Computed values

Within r²SCAN ΔSCF on r²SCAN+rVV10 geometries, a surface Ti atom (bonded to 5 O, and to C of the adsorbate; 1.5 Å below the adsorbate-free surface's top heavy atom) beside intact adsorbed 1,3-dimethylimidazol-2-ylidene on hydroxylated anatase TiO2(001), with 4.7 terminal OH per nm² (coverage 0.78 per nm²) (remark: the real surface's full reconstruction is left out; at best metastable, as a reacted form is lower; less sure for a transition metal in a compound) is found to have a titanium 2p3/2 core-electron binding energy shift (ΔCEBE) from the same level in the substrate of -0.18 eV, an initial-state term of ΔEB(Ti 2p3/2) relative to the substrate line of -0.25 eV and a final-state term of ΔEB(Ti 2p3/2) relative to the substrate peak of 0.07 eV.